wolframite-type GaNbO4 | r2SCAN meta-GGA (remark: doubtful) | direction-averaged hole mass mh (harmonic mean): 2.130 m_0
francium lithium phosphide FrLi2P [Pmmn, No. 59] | DFT (PBEsol) (remark: doubtful) | direction-averaged hole mass mh (harmonic mean): 0.464 m_0
CsTaP2O8 [C2/m, No. 12] | HSE06 hybrid DFT (remark: doubtful) | direction-averaged hole mass mh (harmonic mean): 3.950 m_0
CdCl2-type NiO2, free-standing 2D crystal, 2 layers | DFT-LDA | direction-averaged hole mass mh (harmonic mean): 3.715 m_0
ordered Sr0.75Ca0.25S [P4/mmm, No. 123] | DFT (PBEsol) | direction-averaged hole mass mh (harmonic mean): 0.496 m_0 | VRH shear modulus G: 35.88 GPa | E_VRH: 88.37 GPa | single-crystal elastic constant C11: 99.83 GPa | single-crystal elastic constant C12: 45.11 GPa
yttrium scandium indium selenide Y2ScIn3Se6 [C2/m, No. 12] | r2SCAN meta-GGA | direction-averaged hole mass mh (harmonic mean): 0.224 m_0
zirconium lead oxide ZrPbO4 [I41md, No. 109] | TASK | direction-averaged hole mass mh (harmonic mean): 1.895 m_0
FrCrSe2 [R3m] | r2SCAN meta-GGA | direction-averaged hole mass mh (harmonic mean): 0.612 m_0 | maximum local spin moment: 3.245 Bohr magnetons
barium silver copper sulfide BaAgCuS2 [Cmme, No. 67] | DFT (PBEsol) | direction-averaged hole mass mh (harmonic mean): 0.582 m_0 | VRH shear modulus G: 20.58 GPa | E_VRH: 55.53 GPa | frequency of the highest optical mode at Γ in the computed cell: 387.8 1/cm | Hill-averaged Poisson ratio: 0.349 | aggregate compressional wave velocity VP: 3.868 km/s
CdBe2Se2S [Cc, No. 9] | HSE06 hybrid DFT | direction-averaged hole mass mh (harmonic mean): 0.467 m_0 | energy relative to the composition-weighted average of CdBe2S3 and CdBe2Se3 in their Cc forms: 7.024 meV per atom
hafnium zirconium titanium sulfide HfZrTiS6 [Cm, No. 8] | rVV10 | direction-averaged hole mass mh (harmonic mean): 0.647 m_0
AlGaPbBr6 [R3] | optPBE-vdW | direction-averaged hole mass mh (harmonic mean): 1.377 m_0 | energy relative to the composition-weighted average of Ga2PbBr6 and Al2PbBr6 in their R3 forms: -18.77 meV per atom
Fr2GeAs2 [Ibam, No. 72] | r2SCAN meta-GGA | direction-averaged hole mass mh (harmonic mean): 0.942 m_0
Bi2STeI2 [Pm, No. 6] | GLLB-SC | direction-averaged hole mass mh (harmonic mean): 1.648 m_0
ordered InSe0.5S0.5 [P63mc, No. 186], free-standing 2D crystal, 4 layers | rVV10 | direction-averaged hole mass mh (harmonic mean): 2.141 m_0
AgGaP2S6 [C2, No. 5], free-standing 2D crystal, 2 layers | r2SCAN meta-GGA (remark: doubtful) | direction-averaged hole mass mh (harmonic mean): 0.793 m_0
Al4NPAs2 [I-42m, No. 121] | HSE06 hybrid DFT (remark: doubtful) | direction-averaged hole mass mh (harmonic mean): 0.360 m_0
ordered Rb0.2K0.8F [C2/m, No. 12] | DFT (PBEsol) (remark: doubtful) | direction-averaged hole mass mh (harmonic mean): 2.698 m_0
GaTaO4 [I41md] | r2SCAN meta-GGA | direction-averaged hole mass mh (harmonic mean): 1.908 m_0
MgTl2SiTe2Se2 [C2, No. 5] | r2SCAN meta-GGA | direction-averaged hole mass mh (harmonic mean): 0.511 m_0 | VRH shear modulus G: 12.00 GPa | E_VRH: 30.25 GPa | energy relative to the composition-weighted average of MgTl2SiTe4 and MgTl2SiSe4 in their I-42m forms: 6.456 meV per atom | Hill-averaged Poisson ratio: 0.261 | aggregate compressional wave velocity VP: 2.481 km/s
lead cadmium selenide PbCdSe2 [P63mc, No. 186] | rSCAN | direction-averaged hole mass mh (harmonic mean): 1.263 m_0
1T-PtS2 | TASK | direction-averaged hole mass mh (harmonic mean): 1.231 m_0
ordered MgGa0.5AlIn0.5O4 [Cm, No. 8] | LAK (remark: doubtful) | direction-averaged hole mass mh (harmonic mean): 1.989 m_0
Cs2HfBr2Cl3I [Fmm2, No. 42] | mTASK | direction-averaged hole mass mh (harmonic mean): 1.030 m_0